Pd_{Cu} in AlCuIrRu in P4mm (1 of 8 replaced) was studied in r²SCAN, where its density of states within about 0.4 eV of the Fermi level equals 0.672 states/eV per atom. Within HSE06, InPdTi2 in P4/mmm is found to have a density of states within about 0.4 eV of the Fermi level of 0.853 states/eV per atom. Within PBEsol, N_{i}^0 in Cu3Ag4 in R-3m (calculated in a cell of 28 atoms) is found to have a density of states within about 0.4 eV of the Fermi level of 0.304 states/eV per atom. Within PBEsol, GaCo2Ir in F-43m is found to have a density of states within about 0.4 eV of the Fermi level of 1.082 states/eV per atom, a spin polarisation near the Fermi level of -65.28 % and a largest spin moment on one atom of 1.754 μB. Within r²SCAN, Va_{Ti}^0 (site 2 of 2) in NbTi3Ge8 in C222 (calculated in a cell of 24 atoms) is found to have a density of states within about 0.4 eV of the Fermi level of 0.394 states/eV per atom. A neutral O interstitial in Sc10Ga3Bi3 in P-62m (32-atom cell) was studied in r²SCAN, where its density of states within about 0.4 eV of the Fermi level equals 0.653 states/eV per atom. C_{N}^0 in Mo3NbC2N2 in P-6m2 (calculated in a cell of 32 atoms) was studied in mBEEF, where its density of states within about 0.4 eV of the Fermi level equals 0.266 states/eV per atom. Va_{Ba}^0 in AlPd2Ba in R-3m (calculated in a cell of 52 atoms) was studied in r²SCAN, where its density of states within about 0.4 eV of the Fermi level equals 0.437 states/eV per atom. Within vdW-DF3-opt2, Ni5SiAs in P4/mmm is found to have a density of states within about 0.4 eV of the Fermi level of 0.534 states/eV per atom. Nb4Co3PtGe4 in Pm was studied in r²SCAN, where its density of states within about 0.4 eV of the Fermi level equals 0.552 states/eV per atom and its energy of mixing from NbCoGe and NbPtGe in the Pnma structure equals 1.143 meV/atom. Al5NiCoTi in I4mm was studied in r²SCAN, where its density of states within about 0.4 eV of the Fermi level equals 0.394 states/eV per atom and its energy of mixing from TiNi2Al5 and TiCo2Al5 in the I4/mmm structure equals 2.467 meV/atom. Within r²SCAN+D3(BJ), Ge_{Ti} in 1T-titanium(IV) telluride (1 of 9 replaced) is found to have a density of states within about 0.4 eV of the Fermi level of 0.424 states/eV per atom. Bi substituting for Sb in Ca2Pd6Sb3 in P31m (1 in 9) was studied in r²SCAN+SOC, where its density of states within about 0.4 eV of the Fermi level equals 0.360 states/eV per atom. C_{N} in AlZr3N2 in P63/mmc (1 of 12 replaced) was studied in AM05, where its density of states within about 0.4 eV of the Fermi level equals 0.451 states/eV per atom. Sb_{Ge} (site 2 of 4) in Nb3Sc2Ge3 in Amm2 (1 of 12 replaced) was studied in r²SCAN, where its density of states within about 0.4 eV of the Fermi level equals 0.504 states/eV per atom. Within r²SCAN+SOC, PtRh3 in P63/mmc is found to have a density of states within about 0.4 eV of the Fermi level of 1.706 states/eV per atom. Within HSE06, Zn_{Co} (site 2 of 6) in NiCo2Fe in P3m1 (16.7% Zn substitution) is found to have a density of states within about 0.4 eV of the Fermi level of 0.344 states/eV per atom, a spin polarisation near the Fermi level of -36.07 %, a net spin moment of the cell of 21.74 μB and a largest spin moment on one atom of 3.321 μB. Pd_{Pt} (site 1 of 4) in Ni6Pt7Co in C2/m (1 of 21 replaced) was studied in PBEsol, where its density of states within about 0.4 eV of the Fermi level equals 1.421 states/eV per atom, its spin polarisation near the Fermi level equals -37.77 %, its net spin moment of the cell equals 25.32 μB and its largest spin moment on one atom equals 1.978 μB. Within r²SCAN+rVV10, Al_{Ga} in Ga2Co5Fe in I4/mmm (1 of 8 replaced) is found to have a density of states within about 0.4 eV of the Fermi level of 0.597 states/eV per atom, a spin polarisation near the Fermi level of -47.22 %, a net spin moment of the cell of 43.6 μB and a largest spin moment on one atom of 3.072 μB. Sn_{Mg} in MnMgP in P4/nmm (1 of 8 replaced) was studied in PBEsol, where its density of states within about 0.4 eV of the Fermi level equals 0.629 states/eV per atom, its spin polarisation near the Fermi level equals -21.23 %, its net spin moment of the cell equals 9.131 μB and its largest spin moment on one atom equals 1.453 μB. Within HISS, Rh_{Mg}^0 in AuRhMg2 in Fm-3m (calculated in a cell of 32 atoms) is found to have a density of states within about 0.4 eV of the Fermi level of 0.341 states/eV per atom. Within r²SCAN, Bi4SeS in P-3m1 is found to have a density of states within about 0.4 eV of the Fermi level of 0.461 states/eV per atom. AlLaCa2N in P2/m was studied in LDA, where its density of states within about 0.4 eV of the Fermi level equals 0.815 states/eV per atom. Within PBEsol, Cu_{Ag} in AgAu2Pd5 in Pbam (1 of 4 replaced) is found to have a density of states within about 0.4 eV of the Fermi level of 1.122 states/eV per atom.